DFT results

Within Boltzmann equation in r²SCAN, orthorhombic BaZn$_2$O$_3$ (Immm) is found to have a r2SCAN BTE coherent share of κ$_{lat}$ at 300 K of 9.90 %, a r2SCAN anisotropy ratio (max/min) of the lattice thermal conductivity κ$_L$ at 300 K of 1.1, a lattice thermal conductivity along the least conductive direction at 300 K (r2SCAN) of 3.90 W/m-K, a r2SCAN average phonon linewidth-to-frequency ratio at 300 K of 4.8 % and an average κ$_L$ at 300 K (BTE, r2SCAN) of 4.07 W/m-K.

trigonal HgAs$_2$O$_6$ (P$\bar{3}$1m) was studied in r2SCAN, where its interband spacing to the next-higher band at the electron band edge equals 4.07 eV, its closest approach in energy of the top valence band to the next lower band around the VBM equals 0.00 eV, its lowest hole effective mass in any crystal direction equals 0.74 m₀, its effective hole mass m$_h$* along the direction of largest mass equals 1.33 m₀, its absolute VBM offset between spin channels equals 0.00 eV and its energy separation between the highest and second-highest valence bands at the VBM k-point equals 0.04 eV.